First-principles data

r²SCAN gives tetragonal HfSnO$_{4}$ (space group P-42$_{1}$m) (remark: doubtful: it includes the strain energy of another functional's geometry) an E$_{form}$ of -2.88 eV atom⁻¹.